First-principles data

Neutral Mo_Ti (site 1 of 2) in Ti₄NbMo₃C₄ (#160) (supercell of 24 atoms) was studied in DFT (LDA), where its DOS within ~0.4 eV of EF equals 0.808 states/eV per atom. Neutral V_Ni in CoNi₂Ga₆ (#164) (supercell of 36 atoms) was studied in HSEsol, where its DOS within ~0.4 eV of EF equals 0.371 states/eV per atom. L12 NbIr₃ was studied in DFT-PBEsol, where its DOS within ~0.4 eV of EF equals 0.440 states/eV per atom. Rh2Cu2Zn3 (R-3m) was studied in DFT-PBEsol, where its DOS within ~0.4 eV of EF equals 0.499 states/eV per atom, its Voigt–Reuss–Hill shear modulus equals 47.94 GPa, its isotropic Young's modulus in the Voigt–Reuss–Hill (VRH) scheme equals 131.6 GPa, its elastic stiffness coefficient c11 equals 287.9 GPa, its elastic stiffness coefficient c12 equals 130.0 GPa and its elastic stiffness coefficient c13 equals 107.3 GPa.